First-principles data

hexagonal Zr4InSiC2 in #187, neutral native C interstitial, 32-atom cell, μi = μi(pure element)
functional: r²SCAN
formation energy: 0.46 eV

orthorhombic CaLaAgSe3 in #63, neutral antisite Ag on the La sublattice, 36-atom cell, μi = μi(pure element)
functional: vdW-DF-C09
remark: doubtful: it includes the strain energy of another functional's geometry
formation energy: 6.74 eV